According to DFT-LDA, monoclinic Al12As9Sb2P (No. 6) has a mean electron mass of 0.18 electron masses.
At the DFT (PBE) level, WZ InP shows an energy of formation of -0.27 eV per atom. Measurements on InP (F-43m) find a formation enthalpy of -88.7 kJ/mol (298 K).
At the DFT-LDA level, orthorhombic NbW3S8 (No. 25) shows a density of states within about 0.4 eV of the Fermi level of 0.232 states/eV per atom.
According to HSE06@PBE, monoclinic InGaSeTe (No. 8) has a computed band gap of 0.63 eV.
According to DFT (PBE), GeWO5 (Pmc21) has an energy of formation of -1.76 eV per atom.
According to DFT (PBE), a (100) film of SiO2 (about 8 Å thick, with Se for the outermost O) has an ionization potential of 5.76 eV.
At the PBE+D3 level, trigonal Sr2CaF6(11-20) (No. 164) (5.9 Å film) shows an ionization potential of 5.85 eV.
According to r2SCAN+rVV10, rhombohedral PbTiSe3 (No. 160) has a density of states within about 0.4 eV of the Fermi level of 0.391 states/eV per atom.
At the DFT (PBEsol) level, Mn4Co2CuAuAl8 (Fmmm) shows a density of 6.649 g/cm³, a mean distance to the nearest neighbour of 2.517 Å, a lattice constant a of 5.638 Å, a lattice constant b of 11.24 Å, a lattice constant c of 12.83 Å and a mean distance from Au to its 12 nearest neighbours of 2.677 Å.
At the SevenNet-0 (machine-learned potential) level, tetragonal LaNi2SiGe (No. 107) shows a bulk modulus of 113 GPa.
At the r2SCAN meta-GGA level, a neutral Ga vacancy (VGa) (site 2 of 2) in monoclinic Sc3InGa2N6 (No. 8) (24-atom cell) shows a mean outward shift of the defect site's first shell of neighbours of 0.147 Å and a largest shift of a host atom of 0.193 Å.
At the DFT (PBEsol) level, wurtzite AlN(10-10) (No. 186) (16.2 Å film) shows a surface energy of 2.33 J/m².
According to DFT (PBEsol), neutral Li at an interstitial site (Li_i) in hexagonal AuNiO2 (No. 194) (32-atom cell, from the pure elements) has a defect formation energy of -0.58 eV.
At the PW91 level, orthorhombic Ti3Sn(0 0 1) (4.7 Å film) shows a work function of 3.89 eV.
At the DFT (PBE) level, a neutral Hf antisite on the vanadium site (Hf_V) in orthorhombic HfVO4 (No. 65) (24-atom cell) shows a mean outward shift of the defect site's first shell of neighbours of 0.102 Å and a largest shift of a host atom of 0.112 Å.
At the PBE+D3(BJ) level, an ultrathin sheet of monoclinic HfVSe4 (No. 10) (2 layers) shows a cleavage energy of 0.55 J/m².